Computed values

When Hf2ZrN4 in No. 62 is calculated with r2SCAN+rVV10, the formation energy is -1.93 eV per atom.